Calculations on CoNb [#62] with PET-OMat-S (machine-learned potential) yield a V/N of 14.5 Å³ per atom.

With DFT-PBEsol, we obtain for HgAgCuSiSe₂Te₂ [#39] a V/N of 26.2 Å³ per atom.